{"compound": "TiAg₂Li₂S₄", "space_group": "#121", "method": "r2SCAN shifted to the HSE06 gap", "refractive index for 589 nm light polarised normal to the c axis": 2.53, "refractive index along the c axis at 589 nm": 2.42}